Calculated properties

According to r2SCAN+rVV10, Ba₂Al₂S₅ (C2/c, no. 15) has a ΔE(VB1–VB2) of 0.00 eV.
At the r2SCAN level, Rb₃Ho₂ErO₆ (C2/m, no. 12) shows a ΔE(VB1–VB2) of 0.00 eV.
At the r2SCAN level, BaPb₂BrF₅ (P4/nmm, no. 129) shows a ΔE(VB1–VB2) of 0.00 eV.
According to r2SCAN, CaSbF5 (Cc) has a ΔE(VB1–VB2) of 0.14 eV.
At the r2SCAN level, Ca₂HfO₄ (Pbca, no. 61) shows a ΔE(VB1–VB2) of 0.00 eV.
At the r2SCAN+rVV10 level, Bi₃TeBr₇ (P3m1, no. 156) shows a ΔE(VB1–VB2) of 0.21 eV.
According to r2SCAN+rVV10, Rb₃BiCl₆ (P2₁/c, no. 14) has a ΔE(VB1–VB2) of 0.00 eV.
At the r2SCAN+rVV10 level, Ir(SH)S (R3m, no. 160) shows a ΔE(VB1–VB2) of 0.59 eV.
At the r2SCAN level, La₄Bi₂O₉ (P1, no. 1) shows a ΔE(VB1–VB2) of 0.22 eV.
According to r2SCAN, ceria (CeO₂) (Fm3̄m, no. 225) has a ΔE(VB1–VB2) of 0.72 eV.
According to r2SCAN, antiperovskite Ca₃SbN has a ΔE(VB1–VB2) of 0.00 eV.
According to r2SCAN+rVV10, Rb2NaIn3Br6 (C2/m) has a ΔE(VB1–VB2) of 0.00 eV.
At the r2SCAN level, NaAsTeO₅ (P1̄, no. 2) shows a ΔE(VB1–VB2) of 0.11 eV.
At the r2SCAN+rVV10 level, K₆CaI₈ (Fm3̄m, no. 225) shows a ΔE(VB1–VB2) of 0.00 eV.
According to r2SCAN+rVV10, C₉H₁₆O₅ (P2₁, no. 4) has a ΔE(VB1–VB2) of 0.00 eV.
According to r2SCAN+rVV10, Cs₂LiBiCl₆ (Fm3̄m, no. 225) has a ΔE(VB1–VB2) of 0.52 eV.
At the r2SCAN+rVV10 level, ScIn₄Cl₇ (C2/m, no. 12) shows a ΔE(VB1–VB2) of 0.68 eV.
At the r2SCAN level, CdPtF₆ (R3̄, no. 148) shows a ΔE(VB1–VB2) of 0.00 eV.
At the r2SCAN+rVV10 level, Li2TlTmCl6 (R-3) shows a ΔE(VB1–VB2) of 0.52 eV.
At the r2SCAN+rVV10 level, 1T-SnSe₂ (P3̄m1, no. 164) shows a ΔE(VB1–VB2) of 0.00 eV.
According to r2SCAN, BaTeO₄ (P2₁/c, no. 14) has a ΔE(VB1–VB2) of 0.00 eV.
At the r2SCAN+rVV10 level, BaLu₂Te₄ (Pnma, no. 62) shows a ΔE(VB1–VB2) of 0.12 eV.
According to r2SCAN, La₂YNpO₈ (P2/m, no. 10) has a ΔE(VB1–VB2) of 0.18 eV.
At the r2SCAN level, Ba₂TiPoO₆ (Fm3̄m, no. 225) shows a ΔE(VB1–VB2) of 1.42 eV.